First-principles data

* CdHgS2 in P-4m2, #115: PBEsol computed band gap 0.19 eV
* Ge2STe in Cm, +1% biaxial strain in the (001) plane, other dimensions held: r²SCAN (remark: doubtful: it relaxed to a cell whose proportions differ from the given one's by over 8%) computed band gap 0.64 eV
* BiAlTe3 in P21/m, #11, cell parameters taken from BiSbTe3: MVS computed band gap 0.98 eV
* Na2GeCl4 in Cmmm: HISS computed band gap 4.41 eV
* MgCdGe2As4 in I-4, #82: DD-r2SCANH computed band gap 1.09 eV
* Cd2MnI5Cl in Cm, #8, uniaxial strain ε = +1.5% along [100]: DSH computed band gap 3.97 eV
* ZrNbVN3 in P6322, #182: HISS computed band gap 0.00 eV
* Cd2HgZnS4 in P3m1, #156: HISS computed band gap 2.10 eV
* IrCu3 in I4/mmm: HSE06 computed band gap 0.00 eV
* SrZn2MgGa in I4mm, #107: HSEsol computed band gap 0.00 eV
* Sr2SeTe in R-3m, #166: DSH computed band gap 3.12 eV
* Pd2AuIn4 in C2/m, #12: HISS computed band gap 0.00 eV